Q: What does AM05 give for a substitutional Hf impurity at the Ti site (Hf_Ti) in hexagonal Ti2PtCuAl2 (P-6m2) (1 in 16) (remark: doubtful: it includes the strain energy of another functional's geometry)?
A: The energy of substitution is 0.15 eV.

Q: What does optB88-vdW give for monoclinic Zr2Nb2WC5 (Cm)?
A: The average DOS within approximately ±0.4 eV of the Fermi level is 0.316 states/eV per atom.